Computed values

- In2GaPAs2 (I-4m2): PBE lattice constant a 4.216 Å, lattice constant c 17.94 Å, density 5.001 g/cm³, mean distance to the nearest neighbour 2.551 Å
- TiVO4 (#113): PBEsol lattice constant a 4.558 Å, lattice constant c 5.764 Å, density 4.515 g/cm³, mean distance to the nearest neighbour 1.893 Å, shortest distance from Ti to its first shell of neighbours 1.919 Å, longest distance from Ti to its first shell of neighbours 1.985 Å
- In5BN4P2 (#156), +1% biaxial strain in the (0001) plane: PBEsol lattice constant a 3.581 Å, lattice constant c 17.94 Å, density 5.856 g/cm³, mean distance to the nearest neighbour 2.081 Å, shortest distance from N to its first shell of neighbours 1.541 Å, longest distance from N to its first shell of neighbours 2.196 Å
- cubic BaTiO3 (#221): PBE lattice constant a 4.027 Å, density 5.929 g/cm³, mean distance to the nearest neighbour 2.180 Å, shortest distance from O to its first shell of neighbours 2.014 Å, longest distance from O to its first shell of neighbours 2.014 Å; vs lab value: a = 4.01 Å (cubic perovskite, just above 120 C), density = 6 g/cm³ (cubic perovskite)
- Mg13Ni12Al4 (#217): PBE lattice constant a 9.553 Å
- rhombohedral Bi (#166), -1% biaxial strain in the (0001) plane: r2SCAN lattice constant a 4.489 Å, lattice constant c 12.57 Å, density 9.494 g/cm³, mean distance to the nearest neighbour 3.060 Å, shortest distance from Bi to its first shell of neighbours 3.060 Å, longest distance from Bi to its first shell of neighbours 3.644 Å; vs lab value: unstrained Bi (native bismuth, R-3m): density = 9.8 g/cm³; unstrained Bi (trigonal, R-3m): a = 4.546, c = 11.862 Å
- Y3Sc2AlN6 (#156): PBE lattice constant a 3.301 Å, lattice constant c 16.03 Å, density 5.134 g/cm³, mean distance to the nearest neighbour 2.306 Å
- HfTa2Mn2Ga6 (Pmmn): PBE lattice constant a 5.275 Å, lattice constant b 8.562 Å, lattice constant c 7.636 Å
- CoNiCuAl3 (Cmcm): r2SCAN lattice constant a 4.134 Å, lattice constant b 8.449 Å, lattice constant c 8.364 Å, density 5.959 g/cm³, mean distance to the nearest neighbour 2.434 Å, shortest distance from Co to its first shell of neighbours 2.412 Å
- Zr2Ni (I4/mcm): PBEsol lattice constant a 6.423 Å, lattice constant c 5.144 Å, density 7.547 g/cm³, mean distance to the nearest neighbour 2.675 Å; vs lab value: a = 6.483, c = 5.267 Å (CuAl2 (C16) type, 298 K), density = 7.234 g/cm³ (single crystal, 293 K)
- K5CuSb2 (#166), +2.4% biaxial strain in the (0001) plane: PBEsol lattice constant a 6.031 Å, lattice constant c 27.75 Å, density 2.864 g/cm³, mean distance to the nearest neighbour 3.181 Å, shortest distance from Cu to its first shell of neighbours 2.469 Å, longest distance from Cu to its first shell of neighbours 2.469 Å
- CdZn3S3Te (#156): PBEsol lattice constant a 3.991 Å, lattice constant c 13.16 Å, density 4.869 g/cm³, mean distance to the nearest neighbour 2.388 Å
- In2O3 (#12), +1% biaxial strain in the (100) plane: r2SCAN lattice constant a 12.03 Å, lattice constant b 3.346 Å, lattice constant c 6.945 Å, density 6.874 g/cm³, mean distance to the nearest neighbour 2.096 Å, shortest distance from In to its first shell of neighbours 2.058 Å; vs lab value: unstrained In2O3 (cubic, Ia-3): density = 7.18 g/cm³ (298 K)
- ordered CuS0.5Se0.5 (#187), at 12 GPa: PBE lattice constant a 3.794 Å, lattice constant c 16.20 Å, density 5.875 g/cm³, mean distance to the nearest neighbour 2.230 Å, shortest distance from Cu to its first shell of neighbours 2.190 Å, longest distance from Cu to its first shell of neighbours 2.363 Å
- SnGeSi14 (P-42m), +1.5% uniaxial strain along [001]: r2SCAN lattice constant a 5.499 Å, lattice constant c 11.21 Å, density 2.864 g/cm³, mean distance to the nearest neighbour 2.384 Å, shortest distance from Si to its first shell of neighbours 2.366 Å, longest distance from Si to its first shell of neighbours 2.537 Å
- YRe2SiC (#63): PBEsol lattice constant a 3.921 Å, lattice constant b 10.82 Å, lattice constant c 7.230 Å, density 10.86 g/cm³, mean distance to the nearest neighbour 2.196 Å, shortest distance from Re to its first shell of neighbours 1.940 Å
- TaVMoO8 (Cm), -1.5% biaxial strain in the (100) plane: r2SCAN lattice constant a 20.14 Å, lattice constant b 3.686 Å, lattice constant c 3.884 Å, density 5.251 g/cm³, mean distance to the nearest neighbour 1.787 Å, shortest distance from Mo to its first shell of neighbours 1.716 Å
- Ni5Zn2B2As (P4/mbm): PBE lattice constant a 8.712 Å, lattice constant c 2.870 Å
- CuI, sheet: PBEsol lattice constant a 4.083 Å, mean distance to the nearest neighbour 2.579 Å, height between the outermost atoms 3.809 Å
- Ga2AlNAs2 (#119): PBE lattice constant a 3.789 Å, lattice constant c 15.99 Å, density 4.779 g/cm³, mean distance to the nearest neighbour 2.275 Å
- In2AlAsSb2 (#156): r2SCAN lattice constant a 4.443 Å, lattice constant c 10.89 Å, density 5.127 g/cm³, mean distance to the nearest neighbour 2.668 Å, shortest distance from Al to its first shell of neighbours 2.668 Å, longest distance from Al to its first shell of neighbours 2.702 Å
- EuPdRhGe2 (#129): PBE+U lattice constant a 4.297 Å, lattice constant c 10.52 Å
- ordered NiAs0.5Sb0.5 (#187), at 4 GPa: PBE lattice constant a 3.777 Å, lattice constant c 5.060 Å, density 8.344 g/cm³, mean distance to the nearest neighbour 2.469 Å, shortest distance from As to its first shell of neighbours 2.493 Å, longest distance from As to its first shell of neighbours 2.493 Å
- ordered Ta0.25Nb0.75P (#5), -2% uniaxial strain along [100]: PBEsol lattice constant a 4.598 Å, lattice constant b 11.40 Å, lattice constant c 4.688 Å, density 7.886 g/cm³, mean distance to the nearest neighbour 2.488 Å, shortest distance from P to its first shell of neighbours 2.487 Å